DFT results

With PBE0-D3(BJ), we obtain for gaseous PtF4 (remark: spin-orbit coupling is treated only roughly) a dipole moment of 0.00 D, a HOMO energy of -9.90 eV, a calculated HOMO-LUMO gap of 2.74 eV, a zero-point energy of 22.8 kJ/mol, a standard entropy at 298 K of 330 J/(mol K) and a harmonic wavenumber of the strongest infrared band of 696 cm-1.
Calculations on antipolar Pbca-Hf0.5Zr0.5O2 with 6.25% of the host cations replaced by yttrium and 1.56% of the oxygen sites left vacant to compensate (epitaxial constraint: polar phase (111), biaxial strain +1%, orientation of lowest energy for this phase, 1 SQS, Hf15Zr15Y2O63) with r2SCAN+rVV10 (remark: not checked against measurements) yield a shortest edge of the pseudocubic cell of 5.056 Å, a middle edge of the pseudocubic cell of 5.114 Å and a longest edge of the pseudocubic cell of 5.271 Å.
With r2SCAN+rVV10, we obtain for polar orthorhombic (Pca21) Hf0.5Zr0.5O2 with Gd on 6.25% of the cation sites and Ta on 6.25% of the cation sites (stress-free, one quasi-random Hf14Zr14Gd2Ta2O64 cell, single domain, axis 1 the long one and 3 along the polarization as counted from fluorite) a clamped-ion piezoelectric constant e33 of 0.64 C/m², an internal-strain part of the piezoelectric constant e33 of -2.24 C/m² and a clamped-ion elastic constant C33 of 435 GPa.
Calculations on the clean (100) surface of cubic TaN after uptake of 2.6 F atoms/nm² (cell area 0.77 nm²) with rev-vdW-DF2//r2SCAN+rVV10 (remark: the starting surface has a lower form) yield a work function of 4.69 eV and a change in work function from the unmodified surface of 1.17 eV.
With B2GP-PLYP-D3(BJ)//ωB97X-D3(BJ), we obtain for dissociative electron attachment to gas-phase SiF(OH)3 yielding F⁻ and Si(OH)3 (remark: not checked against measurements) a thermochemical threshold energy at 0 K of 3.63 eV.
Calculations on the aqueous-phase peroxyacetic acid oxidation of the Si-H bond in a Si(GeH3)2(SiH3)-H cluster representing SiGe (3 additional explicit water molecules, 1 M etchant, single-step oxidation) with ωB97M-V/SMD//B3LYP-D4 (remark: this method missed its lab check) yield an electronic energy of the reactant complex relative to the separated reactants of -32.9 kJ/mol and an electronic energy of the product complex relative to the separated reactants of -446.3 kJ/mol.
With r²SCAN, we obtain for substitutional O (O_Si) in the off-centre configuration in Mo3Si (space group Pm-3n, No. 223) (remark: not checked against measurements) a formation energy relative to that of O's most stable site (extreme Mo-rich limit, where a native defect costs no energy) of 0.00 eV, a formation energy relative to that of O's most stable site (extreme Si-rich limit, where a native defect costs no energy) of 3.08 eV and a formation energy relative to that of O's most stable site (chemical potentials midway between their two extremes) of 1.13 eV.
Calculations on the surface reaction Co(CH2CHCH2)(CO)2_ads → Co(CH2CHCH2)(CO)_ads + CO_ads on CoSi2(111), Si termination with harmonic transition-state theory on optB88-vdW//rev-vdW-DF2 (remark: the same calculation in rev-vdW-DF2 missed its lab check on barriers; no saddle, as the path falls straight to the products) yield a log10 of the forward rate constant in s⁻¹ (200 °C) of 10.1, a log10 of the forward rate constant in s⁻¹ (300 °C) of 10.6, a log10 of the forward rate constant in s⁻¹ (400 °C) of 11.0 and a log10 of the backward rate constant in s⁻¹ (300 °C, per site at unit coverages) of 1.5.